DFT-r2SCAN gives the Sn-vacancy pair (Sn_Hf–V_O) in monoclinic HfO2 in P21/c, no. 14 (charge state -2, at the O site coordinated by 3 Hf at 2.04–2.14 Å) (remark: the vacancy's electrons may be shared out unevenly) a net atomic charge from Bader analysis for one O atom 2.3 Å from the center of the defect of -1.29 e, a net atomic charge from Bader analysis for one O atom 2.5 Å from the center of the defect of -1.29 e, a net atomic charge from Bader analysis for one Hf atom 2.5 Å from the center of the defect of 2.37 e, a net atomic charge from Bader analysis for one Hf atom 2.6 Å from the center of the defect of 2.36 e, an O Bader charge (mean of 2 atoms, 2.8 Å from defect centre) of -1.31 e and a net atomic charge from Bader analysis for one O atom 2.9 Å from the center of the defect of -1.31 e. r2SCAN on r2SCAN+rVV10 geometries predicts that an O atom (bonded to H and C) of intact adsorbed acetic acid on bare 4H-SiC(11-20) (coverage 0.93 per nm²) (remark: at best metastable, as a reacted form is lower) has a ground-state q_Bader(O) of -1.15 e, a net Bader charge of the core-ionized oxygen atom, core-hole charge included of -0.73 e and an extra electrons in the adsorbate's Bader volumes with the core hole relative to the ground state (overestimate of charge transfer) of 0.31. DFT-r2SCAN predicts that the N-H pair (N_O–H_i) in C-type Sc2O3 (in the q = 0 charge state) has a net atomic charge from Bader analysis for one O atom 3.1 Å from the center of the defect of -1.38 e, an O Bader charge (mean of 2 atoms, 3.2 Å from defect centre) of -1.38 e, a Sc Bader charge (mean of 2 atoms, 3.3 Å from defect centre) of 2.08 e, a net atomic charge from Bader analysis for one Sc atom 3.4 Å from the center of the defect of 2.07 e, a net atomic charge from Bader analysis for one Sc atom 4.5 Å from the center of the defect of 2.07 e and a net atomic charge from Bader analysis for one Sc atom 5.0 Å from the center of the defect of 2.08 e. r2SCAN on r2SCAN+rVV10 geometries predicts that a surface O atom (bonded to H and 2 La, and to Zr of the adsorbate; level with the adsorbate-free surface's top heavy atom) beside the adsorbed product of the step O-Zr(NMe2)3* + H2O → O-Zr(NMe2)2(OH)* + HNMe2 (earlier: Zr(NMe2)4 binds at O-H and loses NMe2 as HNMe2) on hexagonal La2O3(0001) hydroxylated to 10.0 OH groups/nm² (surface coverage 0.83 nm⁻²) (remark: one of several forms of this termination; the surface is metastable, as it has a lower form; the product may have lower forms) has a ground-state q_Bader(O) of -1.33 e. DFT-r2SCAN predicts that the C-La pair (C_Al–La_Al) in sapphire (Al2O3) (charge -1, atom: O with 3 Al at 1.77 to 1.86 Å and 1 La at 3.01 Å, 2.5 Å from the defect) has an O Bader charge q (ground state) of -1.61 e and a change in O Bader charge relative to the perfect crystal of 0.06 e. r2SCAN on r2SCAN+rVV10 geometries gives an O atom (bonded to Ru, and to As and In of the surface) of intact adsorbed RuO4 on In0.5Ga0.5As(110) (clean surface) (surface coverage 0.69 nm⁻²) (remark: the alloy is an ordered stand-in; a bond of the surface opens; less sure, as electrons probably drifted into a level that the hole pulls down) a net Bader charge of the core-ionized oxygen atom, core-hole charge included of -0.69 e and an extra electrons in the adsorbate's Bader volumes with the core hole relative to the ground state (overestimate of charge transfer) of 0.60. r2SCAN on r2SCAN+rVV10 geometries predicts that an O atom (bonded to 2 O) of intact adsorbed O3 on pristine Si0.5Ge0.5(100) with buckled dimers in a p(2×2) arrangement (surface coverage 0.82 nm⁻²) (remark: one random arrangement of the alloy; at best metastable, as a reacted form is lower) has a ground-state q_Bader(O) of -0.06 e. r2SCAN on r2SCAN+rVV10 geometries gives an O atom (in C2H5OSb; bonded to C and Sb) of the adsorbed product of the step O-Sb(OEt)2* + H → O-Sb(OEt)* + EtOH (earlier: Sb(OEt)3 binds at O-H and loses OEt as EtOH) on α-cristobalite SiO2(101) with 4.9 Q³ silanols/nm² (surface coverage 0.61 nm⁻²) (remark: the product may have lower forms; less sure, as electrons probably drifted into a level that the hole pulls down) a net Bader charge of the core-ionized oxygen atom, core-hole charge included of -0.70 e and an extra electrons in the adsorbate's Bader volumes with the core hole relative to the ground state (overestimate of charge transfer) of 0.15. DFT-r2SCAN gives an O atom (bonded to 3 Al at 1.75 to 1.94 Å; 2.4 Å from the defect's centre; 3.0 Å into the amorphous Al2O3 from the electrode's outer plane) at an O vacancy (1.2 Å outside the electrode's outer plane) in a stack of amorphous Al2O3 between Mo(110) electrodes with 6.2 more O per nm² (remark: one small model of the interface; the stack has a lower, rebuilt form) a q_Bader(O) in the ground state of -1.72 e and a change in the atom's electron count on creating its core hole, for bands within about 1 eV of the Fermi level of -0.01. DFT-r2SCAN predicts that an O atom (bonded to 4 Hf at 2.11 to 2.32 Å; 2.5 Å from the defect's centre; 3.5 Å into the amorphous HfO2 from the electrode's outer plane) at H on O's site (1.3 Å outside the electrode's outer plane) in a stack of amorphous HfO2 sandwiched between W(110) electrodes with 6.2 additional O atoms/nm² (remark: one small model of the interface; the stack has a lower, rebuilt form) has a q_Bader(O) in the ground state of -1.35 e and a change in the atom's electron count on creating its core hole, for bands within about 1 eV of the Fermi level of 0.00. DFT-r2SCAN predicts that Hf on Al's site next to N on O's site in rhombohedral LaAlO3 in R-3c (charge +2) has a net atomic charge from Bader analysis for one O atom 2.2 Å from the center of the defect of -1.44 e, an O Bader charge (mean of 2 atoms, 2.3 Å from defect centre) of -1.45 e, a net atomic charge from Bader analysis for one O atom 2.4 Å from the center of the defect of -1.45 e, a net atomic charge from Bader analysis for one O atom 2.5 Å from the center of the defect of -1.03 e, a La Bader charge (mean of 2 atoms, 2.8 Å from defect centre) of 2.12 e and a net atomic charge from Bader analysis for one Al atom 2.8 Å from the center of the defect of 2.50 e. r2SCAN on r2SCAN+rVV10 geometries gives an O atom (bonded to C; one of 3 alike) of intact adsorbed Cr(CO)6 on Ru(0001) with one hcp-bound O atom per four top-layer Ru atoms (2×2 periodicity) (surface coverage 0.99 nm⁻²) (remark: at best metastable, as a reacted form is lower) a ground-state q_Bader(O) of -1.11 e, a net Bader charge of the core-ionized oxygen atom, core-hole charge included of -0.71 e and an extra electrons in the adsorbate's Bader volumes with the core hole relative to the ground state (overestimate of charge transfer) of 0.87. DFT-r2SCAN gives the Cl-La pair (Cl_O–La_Zr) in monoclinic ZrO2 in P21/c, no. 14 (charge state 0, at the O site coordinated by 3 Zr at 2.05–2.16 Å) a net atomic charge from Bader analysis for one O atom 5.3 Å from the center of the defect of -1.30 e and a net atomic charge from Bader analysis for one Zr atom 5.7 Å from the center of the defect of 2.65 e. r2SCAN on r2SCAN+rVV10 geometries predicts that a surface O atom (bonded to H and Ge, and to In of the adsorbate; 0.1 Å below the adsorbate-free surface's top heavy atom) beside the adsorbed product of the step O-H* + InMe3 → O-InMe2* + CH4 on Ge(100)-(2×1) slab with one OH at the same end of every dimer in a row and one H at the opposite end (surface coverage 0.78 nm⁻²) (remark: the product may have lower forms) has a ground-state q_Bader(O) of -1.27 e and a net Bader charge of the core-ionized oxygen atom, core-hole charge included of -0.81 e. r2SCAN on r2SCAN+rVV10 geometries predicts that an O atom (bonded to C and Hf, and to Mo of the surface; one of 3 alike) of intact adsorbed Hf(OiPr)4 on bare Mo(110) (coverage 0.65 per nm²) has a ground-state q_Bader(O) of -1.23 e, a net Bader charge of the core-ionized oxygen atom, core-hole charge included of -0.76 e, an extra electrons in the adsorbate's Bader volumes with the core hole relative to the ground state (overestimate of charge transfer) of 0.56 and an initial-state ΔBE(O 1s) range across like atoms (max − min) of 0.32 eV. r2SCAN on r2SCAN+rVV10 geometries gives a surface O atom (bonded to H and Ta, and to Ta of the adsorbate; level with the adsorbate-free surface's top heavy atom) beside the adsorbed product of the step O-H* + Ta(NMe2)5 → O-Ta(NMe2)4* + HNMe2 on amorphous Ta2O5 with 4.7 OH per nm² (coverage 0.79 per nm²) (remark: one small patch, and a learned potential made the glass; the surface is metastable, as it has a lower form; the product may have lower forms) a ground-state q_Bader(O) of -1.26 e and a net Bader charge of the core-ionized oxygen atom, core-hole charge included of -0.89 e. DFT-r2SCAN gives the Si-H pair (Si_Hf–H_i) in zircon-type HfSiO4 (charge +1, atom: O with 2 Si at 1.67 to 1.69 Å and 1 Hf at 2.19 Å, 1.7 Å from the defect) an O Bader charge q (ground state) of -1.59 e and a change in O Bader charge relative to the perfect crystal of -0.11 e.